Crystal  Space group  System  Method  Remark  Result
Sc2SbAsSTe5  -  two-dimensional crystal  optB88-vdW  -  mixing energy relative to isostructural Sc2Sb2STe5 and Sc2As2STe5 sheets 7.742 meV/atom
yttrium nickel copper phosphide (Y2Ni4CuP3)  P-4m2  -  rev-vdW-DF2  -  density of states within about 0.4 eV of the Fermi energy 0.539 states/eV per atom
hafnium copper telluride (Hf6CuTe2)  -  (10-10) slab, film thickness ~13 Å, plane indexed on the ordered lattice, Ti replacing the outermost Hf atoms  HISS  -  magnetic moment 0.3 μB/atom
magnesium cadmium mercury telluride (MgCdHg2Te4)  R3m  (11-20) slab, 11.5 Å thick film  rMS-RPBEl  doubtful: it includes the strain energy of another functional's geometry  E_surf 0.1 J/m2
Ti3Ru3IrPt2Sn3  Imm2  -  DFT-r2SCAN  -  vt (polycrystal) 2.700 km/s; Debye temperature (elastic) 358.8 K
W4Te3S5  Cm  -  rVV10  -  formation enthalpy -0.5 eV atom⁻¹
magnesium lanthanum phosphide (MgLa2P2)  P4/mbm  -  SevenNet-l3i5 (machine-learned potential)  -  C44 25.70 GPa; Poisson's ratio νH in the Hill approximation 0.331; polycrystalline longitudinal sound velocity 4.504 km/s; vt (polycrystal) 2.264 km/s; Debye temperature (elastic) 260.2 K
GaB4As5 (100)  Imm2  5.2 Å thick film  PBEsol+D3(BJ)  doubtful: it includes the strain energy of another functional's geometry  E_surf 1.6 J/m2
calcium magnesium tungsten nitride (Ca2MgWN4)  Pmn2_1  -  DFT-r2SCAN  -  CBM effective mass 1.27 m0
L12 PdCu3  -  arsenic incorporated on the copper sublattice (As_Cu), 1/24 substitution  DFT-PBEsol  -  density of states within about 0.4 eV of the Fermi energy 0.319 states/eV per atom
Sr-Zn-Ga compound SrZnGa  Imm2  (100) slab, 9.2 Å thick film  DFT-r2SCAN  -  nearest-neighbor distance averaged over all atoms 2.854 Å; film thickness (nucleus to nucleus) 7.344 Å; min. internuclear distance 2.610 Å
titanium silicide (TiSi)  Cmmm  (010) slab, 10.3 Å thick film  DFT-PBEsol  -  density of states within about 0.2 eV of the Fermi energy 0.740 states/eV per atom
Ti3Ta2Al2C3  R3m  Hg substituting for Al (next to 6 Al, 3 Ta and 3 Ti), 1 in 8  DFT-HSE06  -  density of states within about 0.4 eV of the Fermi energy 0.263 states/eV per atom
BaGe3Se4  Pm  neutral Se vacancy (site 4 of 4), 32-atom cell  RS-DDH  -  calculated maximum gap around the Fermi energy 0.724 eV; calculated HOMO-LUMO gap 0.724 eV
MgIr2Zn6  R-3m  (11-20) surface, 14.6 Å film  r2SCAN+SOC  -  density of states within about 0.2 eV of the Fermi energy 0.318 states/eV per atom
Ge2O3  R-3  two-dimensional crystal, 2 layers thick  rev-vdW-DF2  -  hole conductivity effective mass (directional harmonic mean) 1.723 m0